Simulation summary

Ti5Mn4Ag (P4/mmm)
functional: r²SCAN
NN Ti–Mn separation: 2.52 Å
NN Ti–Ag separation: 2.91 Å

tetragonal YCo2Sb2 (I4/mmm, no. 139)
functional: r²SCAN
NN Co–Sb separation: 2.46 Å
NN Y–Sb separation: 3.33 Å

orthorhombic NdC6N9 (Cmcm, no. 63)
functional: r²SCAN
NN C–N separation: 1.16 Å
NN Nd–N separation: 2.52 Å

tetragonal Cu2Ge (P4/nmm, no. 129)
functional: r²SCAN
NN Cu–Ge separation: 2.42 Å
Cu–Cu nearest-neighbor distance: 2.56 Å

monoclinic K3SnTe3 (P2_1/c, no. 14)
functional: r²SCAN+rVV10
NN Sn–Te separation: 2.74 Å
NN K–Te separation: 3.43 Å

monoclinic La2(HPO3)3·H2O (C2/c, no. 15)
functional: r²SCAN
NN H–O separation: 0.96 Å
NN H–P separation: 1.39 Å
NN P–O separation: 1.51 Å
NN La–O separation: 2.44 Å

monoclinic LaBiO2S (P2_1/m, no. 11)
functional: r²SCAN
NN Bi–O separation: 2.21 Å
NN La–O separation: 2.39 Å
NN La–S separation: 2.91 Å

Pd4Zn3In2 (C2/m)
functional: r²SCAN
Zn–Zn nearest-neighbor distance: 2.51 Å
NN Pd–Zn separation: 2.69 Å
NN Pd–In separation: 2.73 Å

triclinic Li2Pd(SO4)2 (P-1, no. 2)
functional: r²SCAN
NN S–O separation: 1.45 Å
NN Li–O separation: 2.01 Å
NN Pd–O separation: 2.02 Å

orthorhombic RbPbBr3 (rubidium tribromoplumbate) (Cmcm, no. 63)
functional: r²SCAN+rVV10
NN Pb–Br separation: 2.98 Å
NN Rb–Br separation: 3.40 Å

trigonal LaY2Se3 (P-3m1, no. 164)
functional: r²SCAN+rVV10
NN Y–Se separation: 2.85 Å
NN La–Se separation: 3.03 Å

monoclinic BaPt2GeBi (P2_1/m, no. 11)
functional: r²SCAN
NN Pt–Ge separation: 2.48 Å
NN Pt–Bi separation: 2.89 Å
NN Ba–Pt separation: 3.21 Å

tetragonal V15WFe4 (P4/mmm, no. 123)
functional: r²SCAN
NN V–Fe separation: 2.55 Å
V–V nearest-neighbor distance: 2.55 Å
NN V–W separation: 2.60 Å

monoclinic Ti2CuSi2 (C2/m, no. 12)
functional: r²SCAN
NN Cu–Si separation: 2.25 Å
NN Ti–Si separation: 2.60 Å

monoclinic CeFe2TiO6 (P2_1/c, no. 14)
functional: r²SCAN+U
NN Ti–O separation: 1.94 Å
NN Fe–O separation: 2.02 Å
NN Ce–O separation: 2.17 Å

Cs2NpTa3O12 (R-3m)
functional: r²SCAN
NN Ta–O separation: 1.96 Å
NN Np–O separation: 2.01 Å
NN Cs–O separation: 3.23 Å